1. m-HfO₂, La_Hf-Zr_Hf, charge +2, spin 3/2, about C1 symmetry, nucleus: O with 3 Hf at 2.13 to 2.28 Å and 1 O at 2.37 Å, with the most spin: r2SCAN on HSE06 geometries (remark: in a test radical the isotropic part was over 25% off the all-electron value) isotropic part of the ¹⁷O hyperfine tensor -27.2 MHz, A_dip(¹⁷O) (A∥ = A_iso + 2A_dip) -34.2 MHz